Br8 Cr1 Na5 (space group Cmmm) by r²SCAN+rVV10 → E_f -1.57 eV/atom
Ba1 Ca1 Sb1 (space group Pnma) by r²SCAN+rVV10 → E_f -1.08 eV/atom
Ir1 Ni1 O6 Sr2 (space group I4/m) by r²SCAN+U → E_f -2.01 eV/atom
ordered NiSn0.2Si0.8 (space group Cmc21) by DFT-r2SCAN → E_f -0.35 eV/atom
I3 N3 Na4 (space group R-3m) by DFT-PBE → E_f -0.77 eV/atom
Al1 C1 V3 (space group Pm-3m) by DFT-r2SCAN → E_f -0.35 eV/atom
Cr1 Fe1 Lu1 Si2 (space group P4/nmm) by DFT-r2SCAN → E_f -0.52 eV/atom
Co1 H3 Ti1 (space group Cmcm) by DFT-r2SCAN → E_f -0.31 eV/atom
UPS (space group P4/nmm) by DFT (LDA) → E_f -1.18 eV/atom
N2 O2 Th1 W1 (space group I41) by r²SCAN+rVV10 → E_f -2.19 eV/atom
Co1 O2 (space group P-4m2) by r²SCAN+U → E_f -0.51 eV/atom
Li3SmTl4 (space group Cmcm) by DFT-r2SCAN → E_f -0.31 eV/atom
Li1 Sc1 Si1 (space group F-43m) by DFT-r2SCAN → E_f -0.44 eV/atom
La3Cu3Bi4 (space group I-43d) by DFT-HSE06 → E_f -0.83 eV/atom
I (space group P3121) by DFT-PBE → E_f 0.10 eV/atom
C2 Co1 Lu1 (space group Amm2) by DFT-r2SCAN → E_f -0.37 eV/atom